At the Boltzmann equation in r2SCAN level, Ca4Ta2O9 (P-3c1) shows a relative coherence contribution to the lattice thermal conductivity at room temperature (BTE, r2SCAN) of 10.31 %, an anisotropy factor κ_lat(max)/κ_lat(min) at room temperature from the BTE with the r2SCAN meta-GGA of 1.07, a r2SCAN BTE phonon thermal conductivity κph in the direction of poorest heat conduction at room temperature of 4.74 W m⁻¹ K⁻¹, an average phonon broadening relative to mode frequency at room temperature from the BTE with the r2SCAN functional of 2.04 % and an average κL (r2SCAN, 300 K) of 4.86 W m⁻¹ K⁻¹.

At the Boltzmann equation in r2SCAN level, triclinic BaBS₃ (P1) shows a relative coherence contribution to the lattice thermal conductivity at room temperature (BTE, r2SCAN) of 26.27 %, a lattice thermal conductivity anisotropy κ_max/κ_min at room temperature (r2SCAN) of 1.65, a r2SCAN phonon thermal conductivity κph in the direction of poorest heat conduction at room temperature of 0.44 W m⁻¹ K⁻¹, a mode-averaged phonon linewidth normalized by frequency at room temperature with the r2SCAN meta-GGA of 5.0 % and a κl,avg (300 K, phonon BTE, r2SCAN) of 0.59 W m⁻¹ K⁻¹.